Simulation summary

compound  symmetry  case  functional  result  measured
EuCo3Ga2  P6/mmm  -  PBE+U  lattice constant a 9.151 Å; lattice constant c 3.885 Å  -
BeGeS3  R3m  -  PBE+D3(BJ)  lattice constant a 3.422 Å; lattice constant c 27.47 Å; density 3.179 g/cm³; mean distance to the nearest neighbour 2.241 Å; shortest distance from S to its first shell of neighbours 1.976 Å; longest distance from S to its first shell of neighbours 2.418 Å  -
In2AsP  P3m1  +1% biaxial strain in the (0001) plane  r²SCAN  lattice constant a 4.280 Å; lattice constant c 6.931 Å; density 5.067 g/cm³; mean distance to the nearest neighbour 2.593 Å; shortest distance from P to its first shell of neighbours 2.570 Å; longest distance from P to its first shell of neighbours 2.598 Å  -
AgCu2  P-3m1  -  r²SCAN  lattice constant a 2.708 Å; lattice constant c 6.431 Å; density 9.550 g/cm³; mean distance to the nearest neighbour 2.570 Å  -
Ni2Co2GeSi3  Pm  -  GGA-PBEsol  lattice constant a 5.226 Å; lattice constant b 3.160 Å; lattice constant c 5.776 Å; density 6.826 g/cm³; mean distance to the nearest neighbour 2.269 Å; β of the conventional cell 90.07 °  -
Co4Li3O4F3  I4/mmm  +2% biaxial strain in the (001) plane  GGA-PBE  lattice constant a 3.020 Å; lattice constant c 28.84 Å; density 4.768 g/cm³; mean distance to the nearest neighbour 2.005 Å; shortest distance from Co to its first shell of neighbours 2.035 Å; longest distance from Co to its first shell of neighbours 2.241 Å  -
SnInTe2  P4/mmm  +0.5% biaxial strain in the (001) plane  r²SCAN  lattice constant a 4.488 Å; lattice constant c 6.270 Å; density 6.427 g/cm³; mean distance to the nearest neighbour 3.135 Å; shortest distance from Te to its first shell of neighbours 3.135 Å; longest distance from Te to its first shell of neighbours 3.173 Å  -
Nb3HfSe8  P-4m2  at 1 GPa  LDA  lattice constant a 4.420 Å; lattice constant c 12.76 Å; density 7.255 g/cm³; mean distance to the nearest neighbour 2.583 Å; mean distance from the Nb site to its 8 nearest neighbours 2.720 Å  -
PtZrSi4  Amm2  at 6 GPa  GGA-PBEsol  lattice constant a 4.093 Å; lattice constant b 3.506 Å; lattice constant c 12.22 Å; density 7.550 g/cm³; mean distance to the nearest neighbour 2.590 Å; shortest distance from Zr to its first shell of neighbours 2.739 Å  -
Ti2TaBa3O9  P4/mmm  +1% biaxial strain in the (001) plane  r²SCAN  lattice constant a 4.075 Å; lattice constant c 12.07 Å; density 6.898 g/cm³; mean distance to the nearest neighbour 2.162 Å; shortest distance from Ta to its first shell of neighbours 1.983 Å; longest distance from Ta to its first shell of neighbours 2.037 Å  -
hcp Sr  P63/mmc  -  GGA-PBEsol  lattice constant a 4.179 Å; lattice constant c 6.916 Å; density 2.781 g/cm³; mean distance to the nearest neighbour 4.179 Å  a = 4.32, c = 7.06 Å (β, hcp), density 2.543 g/cm³ (hcp, 688 K)
Ga3PAs2  P3m1  P3m1 order with 17% unlike pairs  GGA-PBE  lattice constant a 3.993 Å; lattice constant c 19.75 Å; density 4.749 g/cm³; mean distance to the nearest neighbour 2.438 Å  -
LuGaO3  I4/mcm  -  GGA-PBE  lattice constant a 5.383 Å; lattice constant c 7.564 Å; density 8.869 g/cm³; mean distance to the nearest neighbour 2.014 Å  LuGaO3 (phase not stated): density 8.8 g/cm³
Ru4NbTa3  I4/mmm  -  GGA-PBE  lattice constant a 4.332 Å; lattice constant c 13.68 Å; density 13.45 g/cm³; mean distance to the nearest neighbour 2.726 Å; shortest distance from Ru to its first shell of neighbours 2.693 Å; longest distance from Ru to its first shell of neighbours 3.208 Å  -
SnGe9  Imm2  at 4 GPa  GGA-PBEsol  lattice constant a 4.008 Å; lattice constant b 20.04 Å; lattice constant c 5.663 Å; density 5.638 g/cm³; mean distance to the nearest neighbour 2.433 Å; shortest distance from Sn to its first shell of neighbours 2.552 Å  -
MnSmS2Br  Pnma  -  GGA-PBE  lattice constant a 8.910 Å; lattice constant b 3.949 Å; lattice constant c 12.78 Å  -
Al6GaN7  R3m  at 5 GPa  GGA-PBEsol  lattice constant a 3.083 Å; lattice constant c 52.86 Å; density 3.774 g/cm³; mean distance to the nearest neighbour 1.882 Å; shortest distance from Al to its first shell of neighbours 1.871 Å; longest distance from Al to its first shell of neighbours 1.886 Å  -
MoReO6  P4/mmm  -  LDA  lattice constant a 5.294 Å; lattice constant c 3.739 Å; density 5.991 g/cm³; longest distance from Re to its first shell of neighbours 1.870 Å  -
AlGaTi2  Pmmm  -2% biaxial strain in the (001) plane  GGA-PBE  lattice constant a 2.768 Å; lattice constant b 3.949 Å; lattice constant c 5.732 Å; density 5.100 g/cm³; mean distance to the nearest neighbour 2.768 Å; shortest distance from Ga to its first shell of neighbours 2.768 Å  -
CrLaBC  P41  -  GGA-PBE  lattice constant a 4.047 Å; lattice constant c 15.15 Å  -
Sn2Cu3Pd3  R-3m  at 16 GPa  r²SCAN  lattice constant a 4.253 Å; lattice constant c 21.18 Å; density 11.22 g/cm³; mean distance to the nearest neighbour 2.569 Å; shortest distance from Pd to its first shell of neighbours 2.584 Å; longest distance from Pd to its first shell of neighbours 3.013 Å  -
GeTiO4  P312  +0.5% biaxial strain in the (0001) plane  r²SCAN  lattice constant a 5.602 Å; lattice constant c 9.404 Å; density 2.398 g/cm³; mean distance to the nearest neighbour 1.752 Å; shortest distance from Ge to its first shell of neighbours 1.721 Å; longest distance from Ge to its first shell of neighbours 1.740 Å  -
LiNbO3-type magnesium metastannate  -  -2% uniaxial strain along [0001]  GGA-PBEsol  lattice constant a 5.282 Å; lattice constant c 13.76 Å; density 5.723 g/cm³; mean distance to the nearest neighbour 2.036 Å; shortest distance from O to its first shell of neighbours 2.035 Å; longest distance from O to its first shell of neighbours 2.169 Å  -
Co3Mn9Ta4  P-6m2  -  GGA-PBE  lattice constant a 5.322 Å; lattice constant c 8.532 Å  -
Ni2PdRuSi4  Pm  -  GGA-PBEsol  lattice constant a 5.517 Å; lattice constant b 3.073 Å; lattice constant c 6.085 Å; density 7.037 g/cm³; mean distance to the nearest neighbour 2.333 Å; β of the conventional cell 90.20 °  -
Pb3GeSn2  Imm2  +3% biaxial strain in the (010) plane  r²SCAN  lattice constant a 4.827 Å; lattice constant b 13.76 Å; lattice constant c 6.834 Å; density 6.818 g/cm³; mean distance to the nearest neighbour 2.844 Å; shortest distance from Sn to its first shell of neighbours 2.951 Å  -
TiLa2BaO6  R32  -  GGA-PBE  lattice constant a 6.206 Å; lattice constant c 16.38 Å; density 5.096 g/cm³; mean distance to the nearest neighbour 2.113 Å  -
β-silicon nitride  P63/m  +2% biaxial strain in the (0001) plane  GGA-PBE  lattice constant a 7.814 Å; lattice constant c 2.905 Å; density 3.033 g/cm³; mean distance to the nearest neighbour 1.759 Å; shortest distance from Si to its first shell of neighbours 1.758 Å; longest distance from Si to its first shell of neighbours 1.773 Å  unstrained Si3N4 (β, P63/m): a = 7.607, c = 2.91 Å (ceramic, sintered with BeO addition, X-ray diffraction), density 3.192 g/cm³ (single crystal, flotation)
CrMoN2  P-3m1  -  GGA-PBEsol  lattice constant a 2.766 Å; lattice constant c 5.354 Å; density 8.238 g/cm³; mean distance to the nearest neighbour 2.053 Å; shortest distance from N to its first shell of neighbours 2.021 Å; longest distance from N to its first shell of neighbours 2.149 Å  -
Ga3Al3P5As  P3m1  +0.5% biaxial strain in the (0001) plane  GGA-PBEsol  lattice constant a 3.889 Å; lattice constant c 19.09 Å; density 3.452 g/cm³; mean distance to the nearest neighbour 2.376 Å; shortest distance from Al to its first shell of neighbours 2.374 Å; longest distance from Al to its first shell of neighbours 2.414 Å  -
NiFe3P4  Pm  -1.5% uniaxial strain along [100]  GGA-PBEsol  lattice constant a 4.913 Å; lattice constant b 3.227 Å; lattice constant c 5.589 Å; density 6.561 g/cm³; mean distance to the nearest neighbour 2.191 Å; shortest distance from Ni to its first shell of neighbours 2.206 Å  -
SnSi5C6  Cm  -  r²SCAN  lattice constant a 11.76 Å; lattice constant b 3.149 Å; lattice constant c 7.532 Å; density 4.094 g/cm³; mean distance to the nearest neighbour 1.898 Å; β of the conventional cell 105.6 °  -